Computed values

formula	symmetry	system	functional	result
Fe2PtNi	Pmmm	-	DFT (LDA)	average DOS within approximately ±0.2 eV of the Fermi level 0.662 states/eV per atom; average vF 3.934 10⁵ m/s; DOS spin polarization near EF -39.54 %; maximum local spin moment 2.617 μ_B
Pb5S4Te	C2/m	(110) surface, 8.2 Å film	PW91	calculated Eg 1.15 eV